First-principles data

crystal	space group	functional	result
triclinic C32H32CuN2O10	P-1	r2SCAN+rVV10	avg. Bader vol. (N) 13.3 Å3; avg. Bader vol. (H) 5.4 Å3; avg. Bader vol. (Cu) 11.3 Å3; avg. Bader vol. (C) 9.5 Å3; avg. Bader vol. (O) 17.5 Å3
Ag2Ga2Al3	P-1	r²SCAN	avg. Bader vol. (Ag) 20.0 Å3; avg. Bader vol. (Ga) 17.7 Å3; avg. Bader vol. (Al) 13.9 Å3
rhombohedral Pa3ThO8	R-3m	r²SCAN	avg. Bader vol. (Th) 17.0 Å3; avg. Bader vol. (Pa) 16.5 Å3; avg. Bader vol. (O) 12.5 Å3
tetragonal CrPbCs2Br6	I4/mmm	r2SCAN+U+rVV10	avg. Bader vol. (Cs) 40.7 Å3; avg. Bader vol. (Pb) 23.7 Å3; avg. Bader vol. (Cr) 12.0 Å3; avg. Bader vol. (Br) 38.7 Å3